Calculated properties

Q: What does r2SCAN+D3(BJ) give for the CaSc2Zn9(100) surface [C2/m] (12.8 Å slab)?
A: The calculated band gap is 0.0 eV.

Task: estimate the HISS result for the (110) face of Mo2C (molybdenum hemicarbide) [Pnnm] (10.4 Å slab).
Answer: calculated band gap 0.0 eV
When bulk MoC0.5 (alloy, β, hexagonal, P63/mmc) is measured, the band gap is 0 eV (a metal, no gap).

Task: estimate the HSE06 hybrid DFT result for the KTlCdSnTe4(010) surface [I222] (4.2 Å slab).
Answer: calculated band gap 1.6 eV

Q: What does HSE06 hybrid DFT give for Ca2Al3Se6 [C2/m]?
A: The calculated band gap is 0.0 eV.